Calculated properties

crystal; space group; case; method; computed band gap [eV]
Ta2WN3; P-6m2; (11-20) surface, 5.8 Å film; HSE; 0.00